{"formula": "Y3AlO", "sg": "Pm-3m", "case": "Lu substituting for Y, 1 in 24", "xc": "r²SCAN", "a-axis lattice constant [angstrom]": 4.713, "mean dopant–neighbour distance over the 2 closest atoms [angstrom]": 2.291, "volume change per atom [%]": -0.355}
{"formula": "InAgP₂Se₆", "sg": "#163", "case": "2D form, 1L", "xc": "GW (G0W0 from r2SCAN)", "calculated Eg [eV]": 2.6}
{"formula": "Ni₂Nb₂GeSi (010) surface", "sg": "#26", "case": "thickness t = 14.2 Å", "xc": "vdW-DF-cx", "density of states within about 0.2 eV of the Fermi energy [states/eV per atom]": 0.779}
{"formula": "Ru₂V₅ (100) surface", "sg": "#12", "case": "thickness t = 9.3 Å", "xc": "r2SCAN+SOC", "remark": "doubtful: it includes the strain energy of another functional's geometry", "E_surf [J m⁻²]": 3.4}
{"formula": "Y4ScAg5", "sg": "P4/mmm", "case": "(110) surface, 7.4 Å film", "xc": "HSE03", "remark": "doubtful: it includes the strain energy of another functional's geometry", "E_surf [J m⁻²]": 1.1}
{"formula": "Ti2Pd3", "sg": "Cmcm", "case": "(010) surface, 7.0 Å film", "xc": "optPBE-vdW", "density of states within about 0.4 eV of the Fermi energy [states/eV per atom]": 1.038}
{"formula": "Mo₂Te₂SeS", "case": "2D form", "xc": "r²SCAN", "remark": "doubtful", "conduction band minimum below the vacuum level [eV]": 4.0}
{"formula": "CdNaAs (001) surface", "sg": "#62", "case": "thickness t = 12.0 Å", "xc": "LDA", "workfunction [eV]": 3.2}
{"formula": "Co₂SrSb₂ (100) surface", "sg": "#139", "case": "thickness t = 8.6 Å", "xc": "r²SCAN", "workfunction [eV]": 4.1}
{"formula": "Zn₅MgCd₂Te₈", "sg": "#8", "xc": "RS-DDH", "calculated Eg [eV]": 1.8}
{"formula": "GaRh₂LaGe", "sg": "#107", "xc": "SOGGA", "density of states within about 0.4 eV of the Fermi energy [states/eV per atom]": 0.505}
{"formula": "Ga₂InBAs₄ (112̄0) surface", "sg": "#160", "case": "thickness t = 5.9 Å", "xc": "r²SCAN", "conduction band minimum below the vacuum level [eV]": 4.4}
{"formula": "chalcopyrite cadmium germanium arsenide", "case": "Sn on the Cd site, on 1 of 8 sublattice sites", "xc": "TPSS", "remark": "doubtful: it includes the strain energy of another functional's geometry", "energy of substitution [eV]": 0.9}
{"formula": "Bi₂Sn₃PdSr₃", "case": "(101̄0) slab, approximately 14 Å thick, indexed in the ordered unit cell, with Ca on the outermost Sr sites", "xc": "HSE06", "calculated Eg [eV]": 0.0}
{"formula": "Mo₃Ti₄ (010) surface", "sg": "#8", "case": "thickness t = 6.3 Å", "xc": "HSE06", "workfunction [eV]": 3.5}
{"formula": "HfZrAg2", "sg": "P4mm", "case": "(110) surface, 7.3 Å film", "xc": "HSE06", "remark": "doubtful: it includes the strain energy of another functional's geometry", "E_surf [J m⁻²]": 1.7}
{"formula": "Ge5S2Se2Te", "sg": "R3m", "xc": "LDA", "remark": "doubtful: the gap is so narrow that the bands may be inverted", "electron band mass [m_0]": 0.41}
{"formula": "Bi2Sb2STe5", "sg": "Cm", "xc": "r2SCAN+D3(BJ)", "electron band mass [m_0]": 0.13}
{"formula": "InCrHf₂", "sg": "#123", "xc": "r²SCAN", "remark": "without LO-TO splitting", "highest optical phonon frequency at Γ [cm⁻¹]": 219}
{"formula": "AuMoV₂ (001) surface", "sg": "#129", "case": "thickness t = 12.3 Å", "xc": "r²SCAN", "nearest-neighbor distance averaged over all atoms [angstrom]": 2.644, "film thickness measured between the outermost atomic centers [angstrom]": 10.56, "minimum atomic pair distance r_min [angstrom]": 2.603}
{"formula": "Al₃Ni₂Ru₂Ti", "sg": "#8", "case": "Sc on the Ti site, on 1 of 4 sublattice sites", "xc": "r²SCAN", "a-axis lattice constant [angstrom]": 5.795, "unit cell dimension b [angstrom]": 11.79, "lattice constant c [angstrom]": 3.047, "mean dopant–neighbour distance over the 14 closest atoms [angstrom]": 2.773, "volume change per atom [%]": 0.831}
{"formula": "CoIr", "case": "(010) slab, film thickness ca. 8 Å, {0001} surface in the underlying hexagonal setting, Ru substitution at the outermost Co positions", "xc": "GGA-PBEsol", "remark": "doubtful", "density of states within about 0.2 eV of the Fermi energy [states/eV per atom]": 1.320, "max. atomic spin moment ms [μ_B]": 0.717}
{"formula": "Nb₃Ta₂TiC₃", "sg": "#146", "xc": "HSEsol", "density of states within about 0.4 eV of the Fermi energy [states/eV per atom]": 0.401}
{"formula": "BaRhB", "sg": "P4/nmm", "xc": "r²SCAN", "heat of formation [eV per atom]": -0.5}
{"formula": "Ru5Rh2Al7", "sg": "P2/m", "case": "Zn substituting for Al (site 3 of 4), 1 in 14", "xc": "r²SCAN", "energy of substitution [eV]": 1.8}
{"formula": "CaCrF6", "sg": "R-3", "case": "Bi substituting for Ca, 1 in 4", "xc": "r2SCAN+rVV10", "net spin magnetisation per cell [μ_B]": 9, "max. atomic spin moment ms [μ_B]": 1.982}
{"formula": "Ni₃Pt₂ (110) surface", "sg": "#139", "case": "thickness t = 3.8 Å", "xc": "GGA-PBEsol", "calculated Eg [eV]": 0.0}
{"formula": "europium(II) hydride", "sg": "#62", "xc": "GGA-PBEsol", "total magnetic moment per atom [μB/atom]": 2.3}
{"formula": "Ru₂SnPbO₆", "sg": "#146", "case": "vanadium on the Ru site (site 1 of 2), on 1 of 6 sublattice sites", "xc": "r2SCAN+rVV10", "energy of substitution [eV]": -4.6}
{"formula": "HfSrBaSe₄", "sg": "#6", "xc": "GGA-PBEsol", "heat of formation [eV per atom]": -1.7}
{"formula": "tin arsenide", "sg": "#160", "case": "2D form, 2 ML", "xc": "rMS-RPBEl", "ionization energy [eV]": 4.8}
{"formula": "Zn₂HgMg₂Se₅", "sg": "#8", "case": "neutral Zn vacancy defect (site 1 of 2), supercell size: 30 atoms, reference: pure elements", "xc": "SevenNet-l3i5 (machine-learned potential)", "formation energy [eV]": 3.1}